First-principles data

monolayer HfSe2 on a polar monolayer of α-In2Se3-type In2Te3, 2×2 on √3×√3 cells, rotated by 30°, the polar layer strained to fit, the polar layer's dipole towards HfSe2, which lies on its fourfold side by rev-vdW-DF2 (remark: not checked against measurements; rough, as the gap is nearly or fully closed) -> valence band offset (HfSe2's edge minus the polar layer's) -0.489 eV, valence band edge of HfSe2 relative to the vacuum below the polar layer -6.067 eV, conduction band offset (HfSe2's edge minus the polar layer's) -0.647 eV, conduction band edge of HfSe2 relative to the vacuum below the polar layer -5.580 eV
single H-MoTe₂ sheet on a polar single sheet of Ga₂Te₃ in the α-In₂Se₃ structure type, 2×2 on √3×√3 cells, rotated by 30°, the polar layer strained to fit, the polar layer's dipole away from H-MoTe2, which lies on its sixfold side by rev-vdW-DF2 (remark: not checked against measurements; rough, as the gap is nearly or fully closed) -> valence band offset (H-MoTe2's edge minus the polar layer's) -0.080 eV, valence band edge of H-MoTe2 relative to the vacuum below the polar layer -4.505 eV, conduction band offset (H-MoTe2's edge minus the polar layer's) 1.048 eV, conduction band edge of H-MoTe2 relative to the vacuum below the polar layer -3.340 eV
SnS₂ monolayer on a polar CuGaP₂Se₆ monolayer, √3×√3 on 1×1 cells, rotated by 30°, the polar layer strained to fit, the polar layer's dipole towards SnS2, which lies on its side with the Cu by r²SCAN+rVV10 (remark: not checked against measurements) -> valence band offset (SnS2's edge minus the polar layer's) -1.347 eV, valence band edge of SnS2 relative to the vacuum below the polar layer -7.319 eV, conduction band offset (SnS2's edge minus the polar layer's) -0.516 eV, conduction band edge of SnS2 relative to the vacuum below the polar layer -5.325 eV
monolayer GaSe-type AlS on a polar α-In₂Se₃-type Ga₂S₃ monolayer, 1×1 on 1×1 cells, the polar layer strained to fit, the polar layer's dipole away from GaSe-type AlS, which lies on its sixfold side by rev-vdW-DF2 (remark: not checked against measurements) -> valence band offset (GaSe-type AlS's edge minus the polar layer's) 0.469 eV, valence band edge of GaSe-type AlS relative to the vacuum below the polar layer -4.962 eV, conduction band offset (GaSe-type AlS's edge minus the polar layer's) 0.847 eV, conduction band edge of GaSe-type AlS relative to the vacuum below the polar layer -2.873 eV
monolayer boron phosphide on a polar monolayer of α-In2Se3-type Ga2S3, 2×2 on √3×√3 cells, rotated by 30°, the polar layer strained to fit, the polar layer's dipole towards boron phosphide, which lies on its fourfold side by optB86b-vdW (remark: not checked against measurements) -> valence band offset (boron phosphide's edge minus the polar layer's) 0.370 eV, valence band edge of boron phosphide relative to the vacuum below the polar layer -6.705 eV, conduction band offset (boron phosphide's edge minus the polar layer's) -0.174 eV, conduction band edge of boron phosphide relative to the vacuum below the polar layer -5.788 eV